Q: What does r2SCAN on HSE06 geometries give for the Cl_{O}–Zn_{Al} center in corundum (aluminium oxide) (charge +1, spin 1/2, about C1 symmetry, nucleus: O with 3 Al at 1.87 to 2.03 Å, with the most spin) (remark: in a test radical the isotropic part was over 25% off the all-electron value)?
A: The isotropic part of the ¹⁷O hyperfine tensor is -89.3 MHz and the ¹⁷O anisotropic hfi parameter (A∥ − a)/2 is -104 MHz.